Calculated properties

HSE06 at r2SCAN's lattice predicts that a S_N-Si_Al pair in wurtzite AlN in P6_3mc, #186 (charge +1, Cs symmetry) has a mean distance from Si to 3 N neighbours (for the defect's Si) of 1.777 Å.